First-principles data

r2SCAN+rVV10 predicts that polar orthorhombic (Pca21) Hf0.5Zr0.5O2 with Mn on 6.25% of the cation sites and compensating vacancies on 3.12% of the O sites (stress-free, one quasi-random Hf15Zr15Mn2O62 cell, uniform polarization reversal through the tetragonal structure) (remark: this method missed its lab check; real films switch at far lower fields) has an intrinsic coercive field from the path's steepest slope (forward) of 10.2 MV/cm and an intrinsic coercive field from the path's steepest slope (backward) of 6.6 MV/cm.
r²SCAN gives o-Hf₀.₂₅Zr₀.₇₅O₂ (Pca2₁, polar) (stress-free, one Zr₂₄Hf₈O₆₄ SQS, homogeneous ferroelectric reversal along the tetragonal-mediated path) (remark: the same calculation in r2SCAN+rVV10 missed its lab check; real films switch at far lower fields) an intrinsic coercive field from the path's steepest slope (forward) of 12.4 MV/cm and an intrinsic coercive field from the path's steepest slope (backward) of 12.3 MV/cm.
GGA-PBEsol predicts that HfO₂ in the polar orthorhombic Pca2_1 structure with Al replacing 6.25% and Sc replacing 6.25% of the cations, charge-balanced by vacancies on 3.12% of the O sites (stress-free, one SQS (Hf₂₈Al₂Sc₂O₆₂), homogeneous switching, polar layers become spacers and spacers become polar) (remark: the same calculation in r2SCAN+rVV10 missed its lab check; real films switch at far lower fields) has an intrinsic coercive field from the path's steepest slope (forward) of 10.9 MV/cm and an intrinsic coercive field from the path's steepest slope (backward) of 5.9 MV/cm.
GGA-PBEsol gives o-HfO₂ (Pca2₁, polar) ((111) thin film, +1% biaxial misfit strain, collective polarization reversal with the roles of the polar and spacer layers interchanged) (remark: the same calculation in r2SCAN+rVV10 missed its lab check; real films switch at far lower fields) an intrinsic coercive field from the path's steepest slope (forward) of 16.2 MV/cm and an intrinsic coercive field from the path's steepest slope (backward) of 16.0 MV/cm.
r²SCAN gives cation-deficient wurtzite AlN with 6.25% of cation sites vacant to compensate Zr on 18.8% of cation sites (cell relaxed to zero stress, single Al₃₆Zr₉N₄₈ SQS, all units switched together via the layered hexagonal phase) (remark: the same calculation in r2SCAN+rVV10 missed its lab check; real films switch at far lower fields) an intrinsic coercive field from the path's steepest slope (forward) of 18.6 MV/cm and an intrinsic coercive field from the path's steepest slope (backward) of 17.7 MV/cm.
r²SCAN predicts that polar o-ZrO₂ with 3.12% of the cations replaced by Mg and 1.56% of the O sites left vacant as compensation (ε = +2% (biaxial), (111) film, Zr₃₁MgO₆₃ SQS supercell, uniform P reversal along the tetragonal-mediated path) (remark: the same calculation in r2SCAN+rVV10 missed its lab check; real films switch at far lower fields) has an intrinsic coercive field from the path's steepest slope (forward) of 6.1 MV/cm and an intrinsic coercive field from the path's steepest slope (backward) of 3.2 MV/cm.
r²SCAN predicts that polar o-ZrO₂ with 3.12% of the cations replaced by Ca and 1.56% of the O sites left vacant as compensation (ε = +2% (biaxial), (111) film, Zr₃₁CaO₆₃ SQS supercell, uniform P reversal, oxygen moving across the cation planes via a Pbcm structure) (remark: the same calculation in r2SCAN+rVV10 missed its lab check; real films switch at far lower fields) has an intrinsic coercive field from the path's steepest slope (forward) of 15.9 MV/cm and an intrinsic coercive field from the path's steepest slope (backward) of 15.3 MV/cm.
r2SCAN+rVV10 predicts that polar orthorhombic Hf₀.₅Zr₀.₅O₂ (space group 29) with a cation-site Ti fraction of 6.25% (ε = 0% (biaxial), (111) film, Hf₁₅Zr₁₅Ti₂O₆₄ SQS supercell, uniform P reversal, oxygen moving across the cation planes via a Pbcm structure) (remark: this method missed its lab check; real films switch at far lower fields) has an intrinsic coercive field from the path's steepest slope (forward) of 14.4 MV/cm and an intrinsic coercive field from the path's steepest slope (backward) of 15.1 MV/cm.
LDA gives polar orthorhombic (Pca21) Hf0.5Zr0.5O2 with Si on 6.25% of the cation sites and uncompensated vacancies on 3.12% of the O sites (stress-free, one quasi-random Hf15Zr15Si2O62 cell, uniform polarization reversal with oxygen crossing the cation planes, through Pbcm) (remark: the same calculation in r2SCAN+rVV10 missed its lab check; the polar phase is strongly distorted; real films switch at far lower fields) an intrinsic coercive field from the path's steepest slope (forward) of 28.2 MV/cm and an intrinsic coercive field from the path's steepest slope (backward) of 18.0 MV/cm.
GGA-PBEsol gives Hf₀.₅Zr₀.₅O₂ in the polar orthorhombic Pca2_1 structure with La replacing 12.5% and Ti replacing 6.25% of the cations, charge-balanced by vacancies on 3.12% of the O sites (stress-free, one SQS (Hf₁₃Zr₁₃La₄Ti₂O₆₂), homogeneous switching, polar layers become spacers and spacers become polar) (remark: the same calculation in r2SCAN+rVV10 missed its lab check; real films switch at far lower fields) an intrinsic coercive field from the path's steepest slope (forward) of 10.9 MV/cm and an intrinsic coercive field from the path's steepest slope (backward) of 1.9 MV/cm.
GGA-PBEsol gives zinc- and zirconium-codoped wurtzite GaN, with 8.33% and 8.33% of cation sites occupied, respectively (cell relaxed to zero stress, single Ga₄₀Zn₄Zr₄N₄₈ SQS, all units switched together via the layered hexagonal phase) (remark: the same calculation in r2SCAN+rVV10 missed its lab check; real films switch at far lower fields) an intrinsic coercive field from the path's steepest slope (forward) of 29.4 MV/cm and an intrinsic coercive field from the path's steepest slope (backward) of 29.0 MV/cm.
GGA-PBEsol gives polar orthorhombic (Pca21) ZrO2 with La on 6.25% of the cation sites and Nb on 6.25% of the cation sites (stress-free, one quasi-random Zr28La2Nb2O64 cell, uniform polarization reversal through the tetragonal structure) (remark: the same calculation in r2SCAN+rVV10 missed its lab check; probably an upper bound; real films switch at far lower fields) an intrinsic coercive field from the path's steepest slope (forward) of 6.9 MV/cm and an intrinsic coercive field from the path's steepest slope (backward) of 8.0 MV/cm.
LDA predicts that polar orthorhombic (Pca21) Hf0.5Zr0.5O2 with Co on 3.12% of the cation sites and compensating vacancies on 1.56% of the O sites (stress-free, one quasi-random Zr16Hf15CoO63 cell, uniform polarization reversal with oxygen crossing the cation planes, through Pbcm) (remark: the same calculation in r2SCAN+rVV10 missed its lab check; real films switch at far lower fields) has an intrinsic coercive field from the path's steepest slope (forward) of 15.5 MV/cm and an intrinsic coercive field from the path's steepest slope (backward) of 15.5 MV/cm.
LDA gives wurtzite AlN with Lu on 33.3% of the cation sites ((0001) film at +2% biaxial strain, one quasi-random Al32Lu16N48 cell, uniform polarization reversal through the layered hexagonal structure) (remark: the same calculation in r2SCAN+rVV10 missed its lab check; real films switch at far lower fields) an intrinsic coercive field from the path's steepest slope (forward) of 17.6 MV/cm and an intrinsic coercive field from the path's steepest slope (backward) of 17.6 MV/cm.
LDA gives the polar o-phase of ZrO₂ (space group Pca2_1) doped with Nb at 12.5% of cation sites and charge-balanced by vacancies on 3.12% of cation sites (cell relaxed to zero stress, single Zr₂₇Nb₄O₆₄ SQS, all units switched together through Pbcm, oxygen penetrating the cation planes) (remark: the same calculation in r2SCAN+rVV10 missed its lab check; real films switch at far lower fields) an intrinsic coercive field from the path's steepest slope (forward) of 16.4 MV/cm and an intrinsic coercive field from the path's steepest slope (backward) of 18.0 MV/cm.
r²SCAN predicts that polar o-Hf₀.₅Zr₀.₅O₂ with 6.25% of the cations replaced by La and 1.56% of the O sites left vacant as compensation (ε = -1% (biaxial), (111) film, Hf₁₅Zr₁₅La₂O₆₃ SQS supercell, uniform P reversal along the tetragonal-mediated path) (remark: the same calculation in r2SCAN+rVV10 missed its lab check; the tetragonal structure is distorted; real films switch at far lower fields) has an intrinsic coercive field from the path's steepest slope (forward) of 8.0 MV/cm and an intrinsic coercive field from the path's steepest slope (backward) of 5.5 MV/cm.
r2SCAN+rVV10 gives cation-deficient wurtzite GaN with 6.25% of cation sites vacant to compensate Ti on 18.8% of cation sites (cell relaxed to zero stress, single Ga₃₆Ti₉N₄₈ SQS, all units switched together via the layered hexagonal phase) (remark: this method missed its lab check; real films switch at far lower fields) an intrinsic coercive field from the path's steepest slope (forward) of 29.0 MV/cm and an intrinsic coercive field from the path's steepest slope (backward) of 18.0 MV/cm.
r²SCAN gives polar o-HfO₂ with 6.25% of the cations replaced by Sc and 1.56% of the O sites left vacant as compensation (film orientation (001), biaxial strain -3%, one Hf₃₀Sc₂O₆₃ SQS, switching path: uniform, polar ↔ spacer layer swap) (remark: the same calculation in r2SCAN+rVV10 missed its lab check; real films switch at far lower fields) an intrinsic coercive field from the path's steepest slope (forward) of 16.4 MV/cm and an intrinsic coercive field from the path's steepest slope (backward) of 15.5 MV/cm.
GGA-PBEsol gives In-doped wurtzite AlN with In on 25% of cation sites, filling adjacent (0001) planes one after another (unstressed, Al₃₆In₁₂N₄₈ simulation cell, collective (uniform) polarization switching through a layered hexagonal intermediate structure) (remark: the same calculation in r2SCAN+rVV10 missed its lab check; real films switch at far lower fields) an intrinsic coercive field from the path's steepest slope (forward) of 35.9 MV/cm and an intrinsic coercive field from the path's steepest slope (backward) of 35.9 MV/cm.
r2SCAN+rVV10 predicts that polar orthorhombic (Pca21) ZrO2 with Si on 3.12% of the cation sites and uncompensated vacancies on 3.12% of the O sites (stress-free, one quasi-random Zr31SiO62 cell, uniform polarization reversal with oxygen crossing the cation planes, through Pbcm) (remark: this method missed its lab check; real films switch at far lower fields) has an intrinsic coercive field from the path's steepest slope (forward) of 14.3 MV/cm and an intrinsic coercive field from the path's steepest slope (backward) of 14.0 MV/cm.
r2SCAN+rVV10 gives polar o-Hf₀.₅Zr₀.₅O₂ with 6.25% of the cations replaced by Sc and 1.56% of the O sites left vacant as compensation (ε = +3% (biaxial), (001) film, Hf₁₅Zr₁₅Sc₂O₆₃ SQS supercell, uniform P reversal, oxygen moving across the cation planes via a Pbcm structure) (remark: this method missed its lab check; real films switch at far lower fields) an intrinsic coercive field from the path's steepest slope (forward) of 16.0 MV/cm and an intrinsic coercive field from the path's steepest slope (backward) of 15.6 MV/cm.
LDA predicts that AlN (wurtzite), Nd content 8.33% of cation sites (cell relaxed to zero stress, single Al₄₄Nd₄N₄₈ SQS, all units switched together via the layered hexagonal phase) (remark: the same calculation in r2SCAN+rVV10 missed its lab check; real films switch at far lower fields) has an intrinsic coercive field from the path's steepest slope (forward) of 27.7 MV/cm and an intrinsic coercive field from the path's steepest slope (backward) of 27.4 MV/cm.
LDA predicts that polar o-HfO₂ with 3.12% of the cations replaced by Mg and 1.56% of the O sites left vacant as compensation (ε = 0% (biaxial), (001) film, Hf₃₁MgO₆₃ SQS supercell, uniform P reversal along the tetragonal-mediated path) (remark: the same calculation in r2SCAN+rVV10 missed its lab check; the tetragonal structure is distorted; real films switch at far lower fields) has an intrinsic coercive field from the path's steepest slope (forward) of 16.6 MV/cm and an intrinsic coercive field from the path's steepest slope (backward) of 15.6 MV/cm.
r2SCAN+rVV10 gives wurtzite GaN with Mg on 12.5% of the cation sites and Si on 12.5% of the cation sites (stress-free, one quasi-random Ga36Mg6Si6N48 cell, uniform polarization reversal through the layered hexagonal structure) (remark: this method missed its lab check; real films switch at far lower fields) an intrinsic coercive field from the path's steepest slope (forward) of 42.7 MV/cm and an intrinsic coercive field from the path's steepest slope (backward) of 42.7 MV/cm.
LDA gives Hf₀.₅Zr₀.₅O₂ in the polar orthorhombic Pca2_1 structure with Al replacing 3.12% and Ga replacing 3.12% of the cations, charge-balanced by vacancies on 1.56% of the O sites (cell relaxed to zero stress, single Hf₁₅Zr₁₅AlGaO₆₃ SQS, all units switched together through Pbcm, oxygen penetrating the cation planes) (remark: the same calculation in r2SCAN+rVV10 missed its lab check; real films switch at far lower fields) an intrinsic coercive field from the path's steepest slope (forward) of 17.3 MV/cm and an intrinsic coercive field from the path's steepest slope (backward) of 16.1 MV/cm.
r2SCAN+rVV10 gives HfO₂ in the polar orthorhombic Pca2_1 structure with Y replacing 6.25% and Ce replacing 3.12% of the cations, charge-balanced by vacancies on 1.56% of the O sites (stress-free, one Hf₂₉Y₂CeO₆₃ SQS, homogeneous ferroelectric reversal along the tetragonal-mediated path) (remark: this method missed its lab check; real films switch at far lower fields) an intrinsic coercive field from the path's steepest slope (forward) of 14.2 MV/cm and an intrinsic coercive field from the path's steepest slope (backward) of 11.2 MV/cm.
LDA predicts that polar orthorhombic Hf₀.₅Zr₀.₅O₂ (space group 29) with a cation-site Ge fraction of 6.25% (ε = -2% (biaxial), (111) film, Hf₁₅Zr₁₅Ge₂O₆₄ SQS supercell, uniform P reversal, oxygen moving across the cation planes via a Pbcm structure) (remark: the same calculation in r2SCAN+rVV10 missed its lab check; real films switch at far lower fields) has an intrinsic coercive field from the path's steepest slope (forward) of 15.8 MV/cm and an intrinsic coercive field from the path's steepest slope (backward) of 14.8 MV/cm.
r²SCAN predicts that wurtzite Al0.67Sc0.33N with Gd on 2.08% of the cation sites (stress-free, one quasi-random Al31Sc16GdN48 cell, uniform polarization reversal through the layered hexagonal structure) (remark: the same calculation in r2SCAN+rVV10 missed its lab check; real films switch at far lower fields) has an intrinsic coercive field from the path's steepest slope (forward) of 13.9 MV/cm and an intrinsic coercive field from the path's steepest slope (backward) of 14.3 MV/cm.
r2SCAN+rVV10 predicts that wurtzite GaN with Hf on 18.8% of the cation sites and compensating vacancies on 6.25% of the cation sites (stress-free, one quasi-random Ga36Hf9N48 cell, uniform polarization reversal through the layered hexagonal structure) (remark: this method missed its lab check; real films switch at far lower fields) has an intrinsic coercive field from the path's steepest slope (forward) of 25.8 MV/cm and an intrinsic coercive field from the path's steepest slope (backward) of 27.7 MV/cm.
r2SCAN+rVV10 predicts that Pca2₁ ZrO₂ with Ga on 3.12% and Nb on 3.12% of the cation sites (stress-free, one SQS (Zr₃₀GaNbO₆₄), homogeneous switching, polar layers become spacers and spacers become polar) (remark: this method missed its lab check; another path to the same state is lower; real films switch at far lower fields) has an intrinsic coercive field from the path's steepest slope (forward) of 13.6 MV/cm and an intrinsic coercive field from the path's steepest slope (backward) of 13.4 MV/cm.
LDA predicts that AlN (wurtzite), Sc content 25% of cation sites (uniform switching path through layered-hexagonal, (0001) film, ε_biax = +2%, one quasirandom Al₃₆Sc₁₂N₄₈ cell) (remark: the same calculation in r2SCAN+rVV10 missed its lab check; real films switch at far lower fields) has an intrinsic coercive field from the path's steepest slope (forward) of 14.1 MV/cm and an intrinsic coercive field from the path's steepest slope (backward) of 13.7 MV/cm.
GGA-PBEsol predicts that AlN (wurtzite), In content 33.3% of cation sites (uniform switching path through layered-hexagonal, (0001) film, ε_biax = -2%, one quasirandom Al₃₂In₁₆N₄₈ cell) (remark: the same calculation in r2SCAN+rVV10 missed its lab check; real films switch at far lower fields) has an intrinsic coercive field from the path's steepest slope (forward) of 51.3 MV/cm and an intrinsic coercive field from the path's steepest slope (backward) of 52.4 MV/cm.